Computed values

monoclinic Ta6C5Si in C2/m / PET-OMAD-S (machine-learned potential) / lowest zone-center optical phonon frequency (negative if imaginary) 32.59 cm^-1
rhombohedral GeBi2S2Te2 in R3m / rVV10 / lowest zone-center optical phonon frequency (negative if imaginary) 36.44 cm^-1
orthorhombic Ag2CuSn in Pmn21 / PET-OMat-S (machine-learned potential) / lowest zone-center optical phonon frequency (negative if imaginary) 54.17 cm^-1
Ru3Co4 in C2/m / PET-OMat-S (machine-learned potential) / lowest zone-center optical phonon frequency (negative if imaginary) 121.8 cm^-1
hexagonal TiNb3C2N2 in P-6m2 / PET-OMat-S (machine-learned potential) / lowest zone-center optical phonon frequency (negative if imaginary) 94.73 cm^-1
tetragonal ScBS3 in I-4m2 / MACE-MPA-0 (machine-learned potential) / lowest zone-center optical phonon frequency (negative if imaginary) 64.63 cm^-1
TaNbP2 in Imm2 / PET-MAD-S 1.6 (machine-learned potential) / lowest zone-center optical phonon frequency (negative if imaginary) 148.4 cm^-1
monoclinic Sc2TiSiO7 in Cm / SevenNet-0 (machine-learned potential) / lowest zone-center optical phonon frequency (negative if imaginary) 127.1 cm^-1